DFT results

Calculations on a (V_As + 2H) defect near the Al2O3/In0.5Ga0.5As(001) interface with cation termination of the In0.5Ga0.5As (2.0 Å inside In0.5Ga0.5As from interface 1, the cation-terminated top In0.5Ga0.5As (001) surface capped by Al2O3) with hybrid DFT (HSE06) (remark: one site in one model; the passivant doesn't stay bonded at the defect; includes a wider rearrangement of the stack; its depth differs with its charge; this method missed its lab check) yield a defect transition level (+3/+1) above E_V of In0.5Ga0.5As of 0.16 eV.